## LuScMn2Ru2Si4 (C222)
r2SCAN results
average distance between Lu and its 16 nearest neighbours: 3.110 Å